Simulation summary

Calculations on C substituting for O in tetragonal rutile VO2 (1 of 16 replaced) with PBEsol yield a density of states within about 0.4 eV of the Fermi level of 0.517 states/eV per atom, a spin polarisation near the Fermi level of 60.13 %, a net spin moment of the cell of 5.901 μB and a largest spin moment on one atom of 0.831 μB.